Calculated properties

Compound	Case	Theory	Remark	Transition-state energy relative to that on the clean surface, both referenced to the gas phase [eV]
reaction CuCl* + Al* → AlCl* + Cu* on Al-terminated θ-CuAl2(001) precovered with 15.7 Al per nm²	1.46 nm² surface supercell	rev-vdW-DF2	this method missed its lab check on clean surfaces' barriers; the surface itself rearranges; the clean surface's value is doubtful; the barrier may be too low, as DFT didn't follow the whole path; only an estimate, as no saddle converged	-0.31